Simulation summary

amorphous InGaZnO4 of low density (4.75 g/cm³), In atom (bonded to 5 O; to 6 O without the defect; 3.03 Å from the defect) at an O vacancy (charge +2; the missing O was bonded to 3 In and 1 Ga; nearest metals In at 2.4 Å, In at 2.6 Å, Ga at 2.7 Å, In at 3.0 Å and Zn at 3.6 Å); r2SCAN (remark: such values missed their lab check, which had only other elements; a learned potential made the glass; the structure isn't a minimum in HSE06; includes a lasting rearrangement of the glass); ¹¹⁵In quadrupole coupling C_Q (eQV_zz/h): 374 MHz; ηQ: 0.43
a-InGaZnO (In:Ga:Zn = 4:2:3), In atom (bonded to 7 O; 3.69 Å from the defect) at an O vacancy holding one H (charge +1; as H on metal; the missing O was bonded to 2 In and 2 Zn; nearest metals Zn at 1.8 Å, Zn at 1.9 Å, In at 2.0 Å, In at 2.6 Å and In at 3.7 Å); HSE06 on r2SCAN geometries (remark: such values missed their lab check, which had only other elements; a learned potential made the glass); ¹¹⁵In quadrupole coupling C_Q (eQV_zz/h): -148 MHz
amorphous In2O3, In atom (bonded to 6 O at 2.10 to 2.30 Å) (the lower in coupling of 2 such), defect-free, quenched sample 1; r2SCAN (remark: such values missed their lab check, which had only other elements; a learned potential made the glass); ¹¹⁵In quadrupole coupling C_Q (eQV_zz/h): -213 MHz; ηQ: 0.60
a-InGaZnO (In:Ga:Zn = 10:1:1), In atom (bonded to 4 O at 2.03 to 2.10 Å), defect-free, quenched sample 3; r2SCAN (remark: such values missed their lab check, which had only other elements; a learned potential made the glass); ¹¹⁵In quadrupole coupling C_Q (eQV_zz/h): -113 MHz; ηQ: 0.87
a-InGaZnO (In:Ga:Zn = 2:1:2), In atom (bonded to 6 O at 2.08 to 2.50 Å), defect-free, quenched sample 3; LAK on r2SCAN geometries (remark: such values missed their lab check, which had only other elements; a learned potential made the glass); ¹¹⁵In quadrupole coupling C_Q (eQV_zz/h): 209 MHz
a-InGaZnO (In:Ga:Zn = 3:1:1), In atom (bonded to 6 O; 3.16 Å from the defect) at an O vacancy holding one H (charge +1; as H on metal; the missing O was bonded to 2 In and 1 Ga; nearest metals Ga at 1.6 Å, In at 2.2 Å, In at 2.6 Å, In at 3.2 Å and In at 3.6 Å); LAK on r2SCAN geometries (remark: such values missed their lab check, which had only other elements; a learned potential made the glass); ¹¹⁵In quadrupole coupling C_Q (eQV_zz/h): 150 MHz
a-InGaZnO (In:Ga:Zn = 2:1:1), In atom (bonded to 6 O at 2.07 to 2.31 Å), defect-free, quenched sample 3; r2SCAN with semicore states (remark: such values missed their lab check, which had only other elements; a learned potential made the glass); ¹¹⁵In quadrupole coupling C_Q (eQV_zz/h): -228 MHz
a-InGaZnO (In:Ga:Zn = 4:1:1), In atom (bonded to 6 O; 3.70 Å from the defect) at interstitial H (charge -1; as H on metal; nearest metals In at 1.8 Å, Zn at 2.1 Å, In at 2.6 Å, Zn at 2.8 Å and In at 3.0 Å); HSE06 on r2SCAN geometries (remark: such values missed their lab check, which had only other elements; a learned potential made the glass; usually not the lowest form at this charge); ¹¹⁵In quadrupole coupling C_Q (eQV_zz/h): -191 MHz